DFT results

nitrogen at the symmetric [-111] tilt boundary Σ7 (321) of bcc molybdenum, solute coverage 1.08 atoms/nm² by PBEsol (remark: the same calculation in r2SCAN missed its lab check) → minimum segregation energy over all sites, relative to the most stable bulk Mo site (negative if bound) -1.71 eV